Computed values

formula  space group  method  remark  result
Sr₃La₃Sn₄  Amm2, No. 38  DFT (r2SCAN)  -  bulk modulus 42 GPa
Ce₂Ni₃OsSi₄  P-4m2, No. 115  hybrid DFT (HSE06)  -  sizes of the largest moments within atomic spheres (Ce) 0.94 μB
Ag₂SiO₃  P2₁2₁2₁, No. 19  DFT (r2SCAN)  -  hole mass (along a) 1.6 m_e; hole mass (along c) 3.6 m_e; hole mass (along b) 4.1 m_e
h-ScRuSi  -  DFT (r2SCAN)  -  quadrupole coupling size (Ru) 91.4 MHz; highest NQR line (Ru) 26.8 MHz
chalcopyrite AgAlTe₂  -  r2SCAN+rVV10  -  electron density of states mass 0.14 m_e; effective density of conduction states at 300 K 1.4e+18 per cm³; distance to the next conduction band 0.41 eV; hole mass 0.57 m_e; hole density of states mass 0.60 m_e; effective density of valence states at 300 K 1.2e+19 per cm³
Ni₂Cu₃Al₃  P-62m, No. 189  DFT (r2SCAN)  -  reflectance (450 nm) 57 %; reflectance (550 nm) 58 %; reflectance (633 nm) 62 %; reflectance (650 nm) 61 %
La2Rh2Zn3  C2/m  DFT (r2SCAN)  -  electrons per atom (filled shells, La 5d) 2.5; band centre from the Fermi level (filled shells, La 5d) -2.42 eV; electrons per atom (filled shells, La 4f) 0.2; band centre from the Fermi level (filled shells, La 4f) -1.77 eV; electrons per atom (filled shells, Rh 4d) 8.5; band centre from the Fermi level (filled shells, Rh 4d) -2.39 eV
Ba₃Zn₃Al  Cmcm, No. 63  DFT (r2SCAN)  -  field gradient Vzz (Al) 1.10 ×10²¹ V/m²; field gradient's asymmetry (Al) 0.82; quadrupole coupling size (Al) 3.91 MHz; highest NQR line (Al) 1.07 MHz
CuPdF₄  P2₁/c, No. 14  r2SCAN+U  -  energy above hull 67 meV/atom; density 5.24 g/cm³
BiNiB3O7  Aem2  hybrid DFT (HSE06)  -  calculated band gap 4.08 eV
Sr₆Au₃P  P2₁/c, No. 14  DFT (r2SCAN)  -  states at Fermi level with spin-orbit coupling 0.54 per eV per atom
Ti₃PtC  Imma, No. 74  DFT (r2SCAN)  -  nearest neighbours (Ti–C) 2.11 Å; nearest neighbours (Ti–Pt) 2.51 Å
Ba₂PtAg₃In₄  P-4m2, No. 115  DFT (r2SCAN)  -  formation energy -0.45 eV per atom
C₈H₈AgF₃N₄O₃S  P-1, No. 2  r2SCAN+rVV10  -  field gradient Vzz (Ag) -15.9 ×10²¹ V/m²; field gradient's asymmetry (Ag) 0.27; field gradient Vzz (S) 2.84 ×10²¹ V/m²; field gradient's asymmetry (S) 0.21; quadrupole coupling size (S) 4.76 MHz; highest NQR line (S) 2.40 MHz
MgHf₂Ag  P4mm, No. 99  DFT (r2SCAN)  -  colour CIELAB (L*) 81; colour CIELAB (a*) 0.00; colour CIELAB (b*) 0.00; colour CIELAB (C*) 1
Cs₃Ho₂Br₉  R-3c, No. 167  r2SCAN+rVV10 shifted to the HSE06 gap  4f levels left out  onset of direct absorption at 1 per μm 5.42 eV; calculated onset above band gap 0.22 eV; onset of direct absorption at 10 per μm 5.50 eV; direct absorption at 589 nm 0.00 per μm; efficiency of an ideal solar cell 0.5 μm thick by direct absorption 0.0 %